First-principles data

With PBEsol, we obtain for tetragonal ordered Si0.5Ge0.25Sn0.25 [P-4m2] (-3% uniaxial strain along [001]) a volume of 23.8 A^3/atom.